DFT results

Crystal & Space group & System & Functional & Remark & Result \\
\hline
ordered Ta$_{0.5}$Nb$_{0.5}$W & P2/m & - & LAK & - & density of states within about 0.4 eV of the Fermi energy 0.690 states/eV per atom \\
W-Au compound WAu & Pm$\bar{3}$m & - & RPBE & - & density of states within about 0.4 eV of the Fermi energy 1.189 states/eV per atom; ΔE$_{mix}$ vs. Im$\bar{3}$m Au and Im$\bar{3}$m W 819.8 meV/atom \\
ZrNb3Si2C6 & P3m1 & N substituting for C (site 5 of 6), 16.7% N & PBE & - & density of states within about 0.4 eV of the Fermi energy 0.429 states/eV per atom \\
ZrMoS3Te & P3m1 & neutral S interstitial, 24-atom cell & LDA & doubtful: the average over energy may be far from the value at the Fermi level itself, and can even change the other way & density of states within about 0.4 eV of the Fermi energy 0.417 states/eV per atom \\
NaTlIn$_2$C$_2$ (sodium thallium indium carbide) & P$\bar{6}$m2 & Tl-site Cd, 1 of 4 replaced & r²SCAN & - & density of states within about 0.4 eV of the Fermi energy 0.272 states/eV per atom \\
ordered Hf$_{0.2}$Zr$_{0.8}$ & P$\bar{6}$m2 & - & WC & - & density of states within about 0.4 eV of the Fermi energy 1.166 states/eV per atom \\
Co$_2$NiRuSi$_8$ (cobalt nickel ruthenium silicide) & Fmmm & neutral Si vacancy, simulation box of 24 atoms & PBEsol & - & density of states within about 0.4 eV of the Fermi energy 0.391 states/eV per atom \\
Sr$_4$PtAu$_3$As$_4$ (strontium platinum gold arsenide) & P6$_3$/mmc & - & r²SCAN & - & density of states within about 0.4 eV of the Fermi energy 0.165 states/eV per atom \\
Ti$_3$MoSi$_4$ (titanium molybdenum silicide) & Pmmm & neutral Ti vacancy (site 1 of 3), -1.5% biaxial epitaxial strain on (010) (ordered-phase indexing), 32-atom simulation cell & r²SCAN & - & density of states within about 0.4 eV of the Fermi energy 0.544 states/eV per atom \\
Ni-Al compound Ni$_3$Al$_5$ & P4/mmm & Ni-site Au (site 2 of 3), doped with 8.33% gold & PBEsol & - & density of states within about 0.4 eV of the Fermi energy 0.354 states/eV per atom \\
Ta$_2$Nb$_4$CN$_2$ & C2 & - & r²SCAN & - & density of states within about 0.4 eV of the Fermi energy 0.335 states/eV per atom; alloy formation enthalpy from the P$\bar{3}$1m parent compounds Ta$_6$CN$_2$ and Nb$_6$CN$_2$ -3.658 meV/atom \\
Ge5C & P-62m & - & rev-vdW-DF2 & - & density of states within about 0.4 eV of the Fermi energy 0.083 states/eV per atom \\